{"compound": "β-Si₃N₄", "system": "Ge_{N}, charge 0, spin 1/2, on the N site with 3 Si at a mean 1.73 Å, about C3h symmetry, nucleus: N with 3 Si at 1.71 to 1.74 Å, 3.04 Å from the atom with the most spin, mean of 6 alike", "method": "DFT-HSE06", "remark": "this charge is never the stable one", "site-projected net spin of p character (PAW sphere) [electrons]": 0.008}
{"compound": "wurtzite AlN", "system": "V_{N}-C_{N} complex, charge -1, spin 1/2, about Cs symmetry, nucleus: N with 4 Al at 1.87 to 1.90 Å, 1.9 Å from the atom with the most spin, mean of 2 alike", "method": "DFT-HSE06", "site-projected net spin of p character (PAW sphere) [electrons]": 0.018}